Simulation summary

When YAt3 (C2/m) is calculated with DFT-HSE06, the computed bandgap in the monolayer limit is 3.34 eV.
We ran DFT-HSE06 on triclinic C9H6EuN3O7 (P-1) and found that its computed bandgap in the monolayer limit is 1.62 eV.
We ran DFT-HSE06 on monoclinic Gd$_{2}$Sc$_{2}$BI$_{5}$ (C2/m) and found that its computed bandgap in the monolayer limit is 0.38 eV.
We ran DFT-HSE06 on orthorhombic Sb(TeO$_{3}$)Cl (Pnma) and found that its computed bandgap in the monolayer limit is 4.51 eV.
We ran DFT-HSE06 on orthorhombic GePTe (Pnna) and found that its computed bandgap in the monolayer limit is 2.03 eV.
We ran r2SCAN+rVV10 on Ti3NbS8 (R-3m) and found that its computed bandgap in the monolayer limit is 0.00 eV.
When monoclinic MnInBr$_{2}$Cl (P2$_{1}$/m) is calculated with DFT-HSE06, the computed bandgap in the monolayer limit is 3.64 eV.
We ran r2SCAN+U+rVV10 on VI2 (P-3m1) and found that its computed bandgap in the monolayer limit is 2.94 eV, its computed lowest single-layer direct bandgap is 2.97 eV and its computed monolayer bandgap with SOC is 2.90 eV.
When monoclinic gallium telluride (C2/m) is calculated with DFT-HSE06, the computed bandgap in the monolayer limit is 1.66 eV.
We ran DFT-HSE06 on monoclinic CaNp$_{2}$Cl$_{8}$ (C2/m) and found that its computed bandgap in the monolayer limit is 3.58 eV.
We ran r2SCAN+rVV10 on monoclinic TaTeS (P2$_{1}$/m) and found that its computed bandgap in the monolayer limit is 0.00 eV.
We ran DFT-HSE06 on YPSe3S (P-1) and found that its computed bandgap in the monolayer limit is 2.65 eV.
We ran DFT-HSE06 on monoclinic LiPuBr$_{4}$ (P2/m) and found that its computed bandgap in the monolayer limit is 3.43 eV.
We ran DFT-HSE06 on monoclinic Pb$_{2}$CdO$_{2}$Br$_{2}$ (C2/m) and found that its computed bandgap in the monolayer limit is 3.95 eV.
We ran DFT-HSE06 on CeGdGa2I2 (P3m1) and found that its computed bandgap in the monolayer limit is 0.17 eV.
We ran DFT-HSE06 on VOCl (Pmmn) and found that its computed bandgap in the monolayer limit is 3.07 eV.